Calculated properties

We ran PBEsol on Bi substituting for Ta (3-fold site) in Ta2NbN3 (P-6) (1 in 12) (remark: doubtful: two programs disagree under PBEsol) and found that its substitutional energy is 5.24 eV. We ran r2SCAN on Ni<sub>2</sub>GaS<sub>3</sub>(010) (Cc, no. 9) (5.4 Å film) and found that its WF is 5.57 eV. We ran r2SCAN on neutral Va<sub>Sn</sub> in V<sub>3</sub>Sn (P4/mmm, no. 123) (32-atom cell) and found that its average outward relaxation of the first-neighbor shell around the defect is -0.107 angstrom and its maximum host-atom displacement is 0.179 angstrom. We ran r2SCAN on Mg<sub>2</sub>Cd<sub>2</sub>Zn<sub>4</sub>AsTe<sub>7</sub> (Cm, no. 8) (middle pair) and found that its binding energy E<sub>b</sub> of the defect pair (negative for attraction) is -0.011 eV. We ran r2SCAN on Ba<sub>2</sub>ScSnO<sub>6</sub> (P4/mmm, no. 123) and found that its a-axis length is 4.162 angstrom, its c-axis length is 8.296 angstrom, its calculated density is 6.174 g/cc, its average nearest-neighbor distance is 2.233 angstrom and its mean Sn–neighbor distance (6 nearest neighbors) is 2.064 angstrom. We ran PBEsol on CsSnBiI<sub>5</sub>Br (Cc, no. 9) and found that its electron effective mass is 0.46 m_0. When Ca4FeO5 (I4/m) is calculated with PBEsol, the K<sub>0</sub> is 126 GPa. We ran r2SCAN on neutral Va<sub>Ni</sub> (next to 6 Ni and 6 Pt) in Pt<sub>7</sub>Ni<sub>5</sub> (P2/m, no. 10) (24-atom cell, Pt-rich) and found that its energy of formation is 1.19 eV. We ran HSE06 on neutral Pt<sub>Ge</sub> in Zr<sub>6</sub>PtGe<sub>2</sub> (P31m, no. 157) (27-atom cell) and found that its electronic density of states near the Fermi level (within about 0.4 eV) is 0.707 states/eV per atom. We ran WC on a neutral Sr vacancy (next to 4 Au and 8 P) in SrAuP (Pmmm) (24-atom cell, from the pure elements) (remark: doubtful: it includes the strain energy of another functional's geometry) and found that its energy of formation is 4.08 eV. When Na<sub>2</sub>Nb<sub>2</sub>Se<sub>3</sub>S(11-20) (P3m1, no. 156) (7.0 Å film) is calculated with WC, the WF is 3.59 eV. When V<sub>2</sub>Fe(11-20) (P-3m1, no. 164) (8.1 Å film) is calculated with BEEF-vdW, the WF is 4.77 eV. We ran WC on Y<sub>Ca</sub> in SrCaPI (R3m, no. 160) (1 in 7) (remark: doubtful) and found that its net magnetic moment of the simulation cell (spin only) is 0.008 μ_B and its maximum site-projected spin moment is 0.001 μ_B. We ran PBEsol on Zr<sub>2</sub>N(10-10) (P-3m1, no. 164) (8.5 Å film) and found that its electronic density of states near the Fermi level (within about 0.2 eV) is 1.248 states/eV per atom. When Sc<sub>5</sub>TiAs<sub>6</sub> (C2/m, no. 12) is calculated with r²SCAN+SOC, the electronic density of states near the Fermi level (within about 0.4 eV) is 0.294 states/eV per atom. We ran PBEsol on P<sub>Se</sub> (site 2 of 2) in Zn<sub>2</sub>SeTe (Pmm2, no. 25) (1 in 6) and found that its substitutional energy is 1.56 eV. We ran r2SCAN on the (110) surface of CaZnP (C2/m) (7.4 Å film) and found that its surface energy per unit area is 1.12 J m-2. We ran HSE06 on Al<sub>Ir</sub> in CuNiIrS<sub>4</sub> (Imma, no. 74) (1 in 4) and found that its substitutional energy is -1.52 eV. We ran r2SCAN on neutral Va<sub>Al</sub> in BeGaAlSe<sub>4</sub> (I-4, no. 82) (56-atom cell) and found that its net magnetic moment of the simulation cell (spin only) is 3 μ_B and its maximum site-projected spin moment is 0.336 μ_B. We ran MACE-MPA-0 (machine-learned potential) on a neutral Ba vacancy in Ba2SrAg6 (P-31m) (27-atom cell, from the pure elements) and found that its energy of formation is 2.57 eV. When VCrMnSi (F-43m, no. 216) is calculated with r²SCAN-L (remark: doubtful: it includes the strain energy of another functional's geometry), the E<sub>form</sub> is -0.38 eV per atom. We ran PBEsol on ZnInPS (R3m, no. 160) and found that its E<sub>form</sub> is -0.45 eV per atom. When BaSrUNiO<sub>6</sub> (F-43m, no. 216) is calculated with PBEsol (remark: doubtful), the E<sub>form</sub> is -2.65 eV per atom. We ran r2SCAN on LaY<sub>2</sub>ScIn<sub>4</sub> (R-3m, no. 166) and found that its calculated E<sub>gap</sub> is 0.00 eV. We ran LDA on SnSi (P2<sub>1</sub>, no. 4) and found that its calculated E<sub>gap</sub> is 0.00 eV. We ran r²SCAN+rVV10 on Bi<sub>Sn</sub> (site 2 of 3) in Sn<sub>5</sub>Te<sub>7</sub> (P-3m1, no. 164) (1 in 15) and found that its substitutional energy is 0.06 eV. We ran HSE06 on Mo<sub>7</sub>Ag (C2/m, no. 12) and found that its electronic density of states near the Fermi level (within about 0.4 eV) is 0.498 states/eV per atom. We ran HSE06 on the (11-20) surface of LaFe2Si (R-3m) (8.1 Å film) and found that its calculated E<sub>gap</sub> is 0.00 eV. When neutral Al<sub>Zr</sub> in ZrTa<sub>2</sub>Al<sub>4</sub> (I4/mmm, no. 139) (28-atom cell, from the pure elements) is calculated with BLYP (remark: doubtful: it includes the strain energy of another functional's geometry), the energy of formation is 2.53 eV. When Mg<sub>2</sub>Cd<sub>2</sub>S<sub>3</sub>Se (Cm, no. 8) is calculated with PBEsol, the Debye temperature Θ<sub>D</sub> from the average sound velocity is 240.2 K. We ran r²SCAN+D3(BJ)-ATM on MgSc<sub>2</sub>Se(11-20) (R-3m, no. 166) (5.4 Å film) and found that its electronic density of states near the Fermi level (within about 0.2 eV) is 1.033 states/eV per atom. When neutral Ni<sub>As</sub> in Rb<sub>2</sub>NiAs<sub>2</sub> (Cmcm, no. 63) (30-atom cell) is calculated with r²SCAN+rVV10, the calculated maximum gap around the Fermi energy is 0.221 eV and the calculated gap between the highest occupied and lowest unoccupied levels is 0.221 eV.